Computed values

With hybrid DFT (HSE06), we obtain for Ag on the Ge site (Ag$_\text{Ge}$) in α-GeSe a closest silver–selenium distance, charge state 0 of 2.73 Å, a displacement of Ag from the lattice site in charge state 0 of 0.71 Å, a closest silver–selenium distance, charge state -1 of 2.75 Å and a displacement of Ag from the lattice site in charge state -1 of 0.71 Å.